Calculated properties

formula	symmetry	functional	superconducting temperature at other mu star (0.10) [K]	superconducting temperature at other mu star (0.16) [K]
YCo2Si2	I4/mmm	DFT-r2SCAN	0.00	0.00
monoclinic Ba3Ge2N2	P2_1/m	DFT-r2SCAN	0.00	0.00
CrB-type RuTh	-	PBEsol with spin–orbit coupling	0.31	0.00
ZrTaN	P4/nmm	DFT-r2SCAN	3.2	1.1